First-principles data

Pt$_{3}$ZrSr$_{2}$Sb$_{4}$ (space group P-4m2), biaxially strained by +2.4% in the (001) plane, cell otherwise fixed
functional: r²SCAN
density of states within about 0.2 eV of the Fermi level: 0.425 states/eV per atom
mean in-plane stress, positive in tension: 3.994 GPa